Computed values

PBE0-D3(BJ)//ωB97X-D3(BJ) run on gas-phase ion-pair formation e⁻ + B(SiMe3)Cl2 → B(SiMe3)Cl⁺ + Cl⁻ + e⁻ (remark: not checked against measurements) finished: thermochemical threshold E_th(0 K) = 7.90 eV